First-principles data

Fe4SrBaO8 in P31m, trigonal by r²SCAN => density 4.65 g/cm³, energy above competing phases -31 meV/atom, cohesive energy 5.41 eV/atom